DFT results

| formula | system | method | remark | free energy of the pre-reaction complex with respect to the isolated reactants at 25 °C [kJ mol⁻¹] | Gibbs free energy of the first transition state (Si-F bond formation) relative to the separated reactants at 25 °C [kJ mol⁻¹] | relative Gibbs energy of the intermediate adduct (25 °C, separated reactants taken as zero) [kJ mol⁻¹] | ΔG of TS2 vs. separated reactants (Si–O cleavage, 25 °C) [kJ mol⁻¹] | Gibbs free energy of the product complex relative to the separated reactants at 25 °C [kJ mol⁻¹] |
|---|---|---|---|---|---|---|---|---|
| cleavage of the Si–O bond by aqueous F⁻ in the Si(OSiH3)(OH)2-OSiH3 cluster model of SiO2 | no further explicit waters, etchant at 1 mol/L, associative path | LC-ωPBE-D3(BJ)/SMD//B3LYP-D4 | this method missed its lab check; with so few waters the separated reactants lie too high, so the etchant seems too reactive | -37.1 | -16.2 | -43.0 | 3.2 | -25.0 |